- Sc3Al2B2 (space group Cmmm): r²SCAN elastic constant (C44) 124 GPa, elastic constant (C55) 134 GPa, elastic constant (C66) 122 GPa
- CaBa₂Sb₂ (space group Ibam): r2SCAN+rVV10 elastic constant (C11) 35.9 GPa, elastic constant (C12) 29.6 GPa, elastic constant (C13) 19.6 GPa, elastic constant (C22) 59.6 GPa, elastic constant (C23) 13.1 GPa, elastic constant (C33) 53.1 GPa
- Y₈P₄Se₃ (space group C2/m): r²SCAN elastic constant (C46) -0.8 GPa
- GaZnPt (space group P4₂/mmc): r²SCAN elastic constant (C11) 144 GPa, elastic constant (C12) 115 GPa, elastic constant (C13) 122 GPa, elastic constant (C33) 141 GPa, elastic constant (C44) 19.9 GPa, elastic constant (C66) 11.5 GPa
- calcium monophosphide (space group P6̄2m): r²SCAN elastic constant (C11) 106 GPa, elastic constant (C12) 38.0 GPa, elastic constant (C13) 26.9 GPa, elastic constant (C33) 114 GPa, elastic constant (C44) 35.6 GPa
- Pt₂Mg₃Sr₂ (space group C2/m): r²SCAN elastic constant (C11) 69.6 GPa, elastic constant (C12) 34.4 GPa, elastic constant (C13) 30.2 GPa, elastic constant (C22) 87.7 GPa, elastic constant (C23) 45.8 GPa, elastic constant (C33) 78.8 GPa
- Sn₆Ru₄Ba (space group I4̄2m): r²SCAN elastic constant (C11) 193 GPa, elastic constant (C12) 57.7 GPa, elastic constant (C13) 81.7 GPa, elastic constant (C33) 196 GPa, elastic constant (C44) 69.3 GPa, elastic constant (C66) 44.2 GPa
- La3Pd2PtIn3 (space group P-62m): r²SCAN elastic constant (C11) 111 GPa, elastic constant (C12) 59.7 GPa, elastic constant (C13) 79.5 GPa, elastic constant (C33) 98.0 GPa, elastic constant (C44) 36.5 GPa